Simulation summary

Compound & Space group & System & Theory & Theoretical band gap [eV] & lab value \\
\hline
Bi2 Pt1 Sr1 & Cmmm, #65 & - & hybrid DFT (HSE06) & 0.0 & - \\
Cu1 In1 Ni1 & Imma, #74 & - & r²SCAN+rVV10 & 0.0 & - \\
Fe5S4 & I4/m & - & hybrid DFT (HSE06) & 0.0 & - \\
trigonal Se & P3121 & +1% uniaxial strain along [0001] & r²SCAN+rVV10 & 0.9 & unstrained Se (hexagonal (grey, metallic), P3121): band gap = 1.79 eV (300 K) \\
Ag1 Al1 Ni1 Zr1 & P$\bar{6}$m2, #187 & - & HSEsol & 0.0 & - \\
Ga1 In1 N5 Y3 & Imm2, #44 & - & HSEsol+SOC & 1.6 & - \\
Al1 B1 N2 & R3m, #160 & under an applied pressure of 1.5 GPa & B1WC & 4.4 & - \\
Ag1 La5 & P4/mmm, #123 & +1% equibiaxial strain in (110) & HSE12s & 0.0 & - \\
C1 N3 Zr4 & Amm2, #38 & - & AM05 & 0.0 & - \\
Ca3 Ga2 Pb6 Sr1 & R3m, #160 & - & hybrid DFT (HSE06) & 0.0 & - \\
Ir3 Nb1 & Pm$\bar{3}$m, #221 & +3% strain along [111], no Poisson relaxation & SCAN & 0.0 & - \\
Rb2 Te5 & C2/m, #12 & - & WC & 0.3 & - \\
O3 Sr2 Zn1 & Pnma, #62 & - & hybrid DFT (HSE06) & 4.3 & - \\
Cd2 O3 Zn1 & Cc, #9 & under an applied pressure of 2.5 GPa & hybrid DFT (HSE06) & 1.3 & - \\
MgCdZnS3 & Imm2 & - & hybrid DFT (HSE06) & 3.1 & - \\
CaBr3 & P-1 & - & SOGGA11-X & 4.7 & - \\